Simulation summary

Within PBEsol, harmonic, Ti2Zr3Si3 in P63/mcm is found to have a softest optical mode frequency at q = 0 in GGA-PBEsol (negative if unstable) of 101 cm^-1, a PBEsol maximum zone-center phonon frequency without the nonanalytic term of 375 cm^-1, a lowest phonon frequency at cell-doubling q-points (PBEsol, negative if imaginary) of 84 cm^-1, a PBEsol frequency of the most unstable phonon mode (negative, or 0 if no mode is unstable) of 0 cm^-1, a highest phonon frequency calculated with PBEsol of 383 cm^-1 and an average phonon wavenumber in GGA-PBEsol of 238 cm^-1.